orthorhombic CsKS$_3$ [Cmc2$_1$] (start: r²SCAN) was studied in GW (G0W0@r2SCAN), where its computed band-gap energy equals 3.5 eV.

Li4Ta5Os4Al3 [P-43m] was studied in PBE, where its magnetic moment equals 0.0 Bohr magnetons per atom.

Within r2SCAN+rVV10, NaNi3O6 [Cm] (remark: the magnetic order is undecided) is found to have a magnetic moment of 0.0 Bohr magnetons per atom.

Within PBE, DyRh2Si2 [I4/mmm] is found to have an E$_f$ of -1.1 eV/atom.